Computed values

[HSE06-D3(BJ)//r²SCAN+rVV10] methylated amorphous SiO2 (a model of SiOCH), with 2.8 Si-CH3 and 1.4 OH per nm², carrying the product of O-H* + RuCp2 → O-Ru(C5H5)* + CpH, reaction Ru(C5H5)* + H2 → RuH(C5H5)* + H* (with that H on an atom that held the fragment), 1.45 nm² cell (remark: not checked against measurements; one patch of a glass that a learned potential made; the slab may have a lower form): reaction barrier from the adsorbed state = 0.93 eV, ΔE_TS (vs. separated reactants) = 0.42 eV, reaction energy to the adsorbed products, relative to the separated reactants = 0.28 eV